DFT results

| formula | symmetry | case | method | result |
|---|---|---|---|---|
| Mg3 Nb2 O8 | C2/m, no. 12 | uniaxial strain ε = -4.5% along [001] | DFT-PBEsol | elastic strain energy 10.50 meV/atom; uniaxial normal stress (compression negative) -6.181 GPa |
| IrZn2 | P-62m | - | DFT-r2SCAN | DOS near E_F (about ±0.2 eV) 0.342 states/eV per atom |
| MoSiGe | P3212 | +0.75% biaxial strain in the (0001) plane | PET-MAD-S 1.6 (machine-learned potential) | volume 14 Å^3/atom |
| Ge1 Pd1 Pt1 | P4/nmm, no. 129 | lattice fixed to that of PdNiGe | SCAN | DOS near E_F (about ±0.2 eV) 0.134 states/eV per atom |